Simulation summary

AlCo2RuC (P4/mmm), neutral cobalt on the ruthenium site (Co_Ru), 30-atom cell by PBEsol+DMFT => maximum PM-phase persistent d-shell moment 0.308 μ_B, largest unscreened (instantaneous) d-shell local moment 1.486 μ_B